Calculations on LaSc3Se6 (P21/m, #11) with HSE06 hybrid DFT yield a calculated E_g (direct) of 1.05 eV.

With HSE06 hybrid DFT, we obtain for AgMg2GaTe4 (I-42m, #121) a calculated E_g (direct) of 2.13 eV and a calculated SOC-corrected band gap of 1.90 eV.

With r2SCAN meta-GGA, we obtain for ordered Zr0.75Ti0.25O2 (P-43m, #215) a calculated E_g (direct) of 3.93 eV.

With HSE06 hybrid DFT, we obtain for CsLa2CuSe4 (Cmcm, #63) a calculated E_g (direct) of 1.95 eV, a theoretical density of 5.36 g/cc and an energy relative to the most stable decomposition products of -18 meV atom⁻¹.

Calculations on Sc2TiO5 (Pnma) with HSE06 hybrid DFT yield a calculated E_g (direct) of 4.95 eV, a theoretical density of 4.08 g/cc and an energy relative to the most stable decomposition products of 46 meV atom⁻¹.

Calculations on In2AlN3 (Cmc21, #36) with r2SCAN meta-GGA yield a calculated E_g (direct) of 1.36 eV.

Calculations on La2Si2O7 (C2/m) with HSE06 hybrid DFT yield a calculated E_g (direct) of 6.30 eV.

With HSE06 hybrid DFT, we obtain for HgIn4P4S (R3m, #160) a calculated E_g (direct) of 1.17 eV.

Calculations on Ga2GeSe (I-42d, #122) with r²SCANh yield a calculated E_g (direct) of 1.34 eV, a calculated SOC-corrected band gap of 1.25 eV, a theoretical density of 5.12 g/cc and an energy relative to the most stable decomposition products of -9 meV atom⁻¹.

Calculations on Ca10V6O25 (P-6) with HSE06 hybrid DFT yield a calculated E_g (direct) of 3.81 eV.

Calculations on Sr2Cu2ZnO2S2 (I4/mmm, #139) with DFT (PBEsol) yield a calculated E_g (direct) of 1.14 eV.

Calculations on AgCu2PS4 (Pmn21, #31) with HSE06 hybrid DFT yield a calculated E_g (direct) of 2.63 eV.